Calculated properties

Task: estimate the DFT-PBE result for OsMnVZr (#216).
Answer: mass density 10.78 g/cm³, avg. NN distance rNN 2.686 Å, cell length a 6.203 Å and mean bond length between the V site and its 8 nearest neighbours 2.686 Å

Task: estimate the DFT-PBEsol result for RbSbF6 (#148).
Answer: effective mass of electrons 0.85 mₑ

Task: estimate the DFT (LDA) result for Al2ScYN4 (#10).
Answer: ΔHf -1.74 eV/atom

Task: estimate the DFT-PBE result for Pb2GeSi5 (#35) (+1.6% [001] uniaxial strain).
Answer: calculated bandgap energy 0.00 eV